Formula & Symmetry & Case & Theory & Remark & E − E(R3m order, 43% unlike pairs) [meV atom⁻¹] \\
\hline
Hg3Zn4Te7 & R3m & R3m order with 29% unlike pairs & DFT-HSE06 & doubtful: it includes the strain energy of another functional's geometry & 0.446 \\